Simulation summary

Formula	Symmetry	Case	Method	Remark	Result
Zr4CuIn3	P4/mmm	on the lattice of Zr4AuIn3	SevenNet-0 (machine-learned potential)	-	Voigt–Reuss–Hill shear modulus 20.60 GPa; E$_{VRH}$ 57.46 GPa; elastic stiffness constant C$_{11}$ 103.7 GPa; elastic stiffness constant C$_{12}$ 77.69 GPa; elastic stiffness constant C$_{13}$ 87.19 GPa; elastic stiffness constant C$_{33}$ 115.7 GPa
Hf3 Sn2	P4/mbm	-	optB88-vdW	-	K$_{0}$ 108 GPa
Cu1 Hf1 In1 Pt1	P4$_{2}$/mmc	-	r2SCAN	-	calculated band gap E$_{g}$ 0.0 eV
UBi2O6	P-3m1	+2% biaxial strain in the (0001) plane	mTASK	-	directionally averaged hole effective mass (harmonic mean) 1.625 m₀
Hg3 Pb2 S6 Zn1	P3m1	-	B1WC	-	calculated minimum direct energy gap 1.472 eV
Cu1 La2 Ni4 Si3	P-4m2	-	PBEsol	-	ΔH$_{f}$ -0.7 eV per atom
Au1 Mn3 N1	P-4m2	(110)-plane biaxial strain: +3%	r2SCAN	-	strain along the (110) plane normal -2.098 %
Al3 Mg1 Rh4	Cmmm	(001)-plane biaxial strain: +1%	MS-PBEl	-	density of states N(E) averaged over approximately E$_{F}$ ± 0.2 eV 0.175 states/eV per atom
GaSnBi	I4mm	+1% biaxial strain in the (100) plane	HSE06	-	density of states N(E) averaged over approximately E$_{F}$ ± 0.2 eV 0.398 states/eV per atom; Fermi-surface average of v$_{F}$ 12.95 10⁵ m/s; avg. in-plane stress (+ = tension) 0.989 GPa
Co2 Cu6 Ni3 Pt5	P1	P1 chemical order, 41% hetero-pairs	PBEsol	-	calculated band gap E$_{g}$ 0.0 eV
C18H14O2S2	P-1	-	PBEsol+D3	-	calculated band gap E$_{g}$ 0.8 eV
MnPtCu2	P4/mmm	at 7.5 GPa	mTASK	-	magnetic moment 1.2 μB/atom
Ga2 Pd1 Pt1 Zr2	P-6m2	-	HSEsol	-	calculated band gap E$_{g}$ 0.0 eV
Ga1 Ni5 P1	P4/mmm	(100)-plane biaxial strain: +1.6%	LDA	-	mean atomic volume 11 A^3/atom
CoRuCuAl2	P4mm	-	r2SCAN	-	density of states N(E) averaged over approximately E$_{F}$ ± 0.2 eV 0.661 states/eV per atom
PtMoTe4	C2/m	-	LDA	doubtful: it includes the strain energy of another functional's geometry	ΔH$_{f}$ -0.1 eV per atom